DFT results

At the scalar-relativistic ωB97M-V level, a pair of neutral Zn and Sb atoms in vacuum (lowest state found, E(AB) − E(A) − E(B)) (remark: not checked against measurements) shows an interaction energy (2.2 Å apart) of 0.627 eV, an interaction energy (2.4 Å apart) of 0.156 eV and an interaction energy (2.6 Å apart) of -0.104 eV.